an O-vacancy defect close to the Al2O3 (amorphous)/ZnO(11-20) heterointerface (at a depth of 5.3 Å in amorphous Al2O3 from interface 1, 3-fold coordinated by Al) was studied in DFT-HSE06 (remark: one site in one model; this method missed its lab check), where its 27Al isotropic hyperfine interaction at the main spin-bearing atom, charge state +1 equals 530.9 MHz.